[PBEsol] Pd₇Ti [I4/mmm]: minimum optical phonon frequency ω_min at the Γ point (imaginary modes negative) = 109.7 1/cm
[r2SCAN] GaKSe₂ [I-42d]: minimum optical phonon frequency ω_min at the Γ point (imaginary modes negative) = 49.47 1/cm
[MACE-MPA-0 (machine-learned potential)] Fe4Cu5 [I4/mmm]: minimum optical phonon frequency ω_min at the Γ point (imaginary modes negative) = 104.5 1/cm
[HSE06] CdMg₃O₄ [P-4m2]: minimum optical phonon frequency ω_min at the Γ point (imaginary modes negative) = 94.55 1/cm
[r2SCAN] NbNiPt [C2/c]: minimum optical phonon frequency ω_min at the Γ point (imaginary modes negative) = 88.67 1/cm
[PET-OMat-S (machine-learned potential)] CrTa₃ [P4/mmm], -1% biaxial strain in the (100) plane: minimum optical phonon frequency ω_min at the Γ point (imaginary modes negative) = 91.29 1/cm
[r2SCAN+rVV10] Mo₃Se₂Te₆Ti [P3m1], -2% uniaxial strain along [1-100]: minimum optical phonon frequency ω_min at the Γ point (imaginary modes negative) = 14.25 1/cm
[PBEsol] C₅Mo₂W₂Zr [P3m1]: minimum optical phonon frequency ω_min at the Γ point (imaginary modes negative) = 84.46 1/cm, basal-plane ρe-ph at 300 K = 18.71 uOhm cm, 300 K lattice-scattering resistivity along c = 66.55 uOhm cm, λ = 0.426, electronic mean free path ℓ at 300 K = 8.118 nm
[r2SCAN] ScBiO3 [Cc], +3% biaxial strain in the (001) plane, other dimensions held: minimum optical phonon frequency ω_min at the Γ point (imaginary modes negative) = 52.97 1/cm
[PET-MAD-S 1.6 (machine-learned potential)] Al₅AsN₂Sb₂ [Cm]: minimum optical phonon frequency ω_min at the Γ point (imaginary modes negative) = 71.42 1/cm
[PBEsol] Al₂TaTi₄W₃ [P4mm]: minimum optical phonon frequency ω_min at the Γ point (imaginary modes negative) = 53.14 1/cm, basal-plane ρe-ph at 300 K = 24.85 uOhm cm, 300 K lattice-scattering resistivity along c = 223.2 uOhm cm, λ = 0.538, electronic mean free path ℓ at 300 K = 3.603 nm
[PET-MAD-S 1.6 (machine-learned potential)] Ag2CuAl4 [P4/mmm]: minimum optical phonon frequency ω_min at the Γ point (imaginary modes negative) = 36.94 1/cm